Compound & System & Theory & Remark & Result \\
\hline
Si(111), with one H on each top Si atom & etch step (*Si)SiF3 → *SiF + SiF2(g) (SiF2 leaving; once the site has reacted with 2 HF), 1.15 nm² cell & HSE06-D3(BJ)//r2SCAN+rVV10 & r2SCAN+rVV10 missed its lab check on barriers & energy barrier 2.47 eV; reverse activation energy from the adsorbed products 0.75 eV \\
SiOCH model surface of methylated a-SiO2 (2.8 Si-CH3/nm², 1.4 OH/nm²) & reaction C8H18O3P* + H2 → OctPO3H2 + H* at a full inhibitor layer of octylphosphonic acid (bound by OctPO3H2 + OH* → PC8H18O3* + H2O; 0.7 per nm²), A = 1.45 nm² per cell & rev-vdW-DF2//r2SCAN+rVV10 & r2SCAN+rVV10 missed its lab check on layers' densities and losses; crowded by its periodic images; one patch of a glass that a learned potential made; the slab may have a lower form & transition-state energy relative to the adsorbed state 1.47 eV; ΔETS (vs. separated reactants) 1.36 eV \\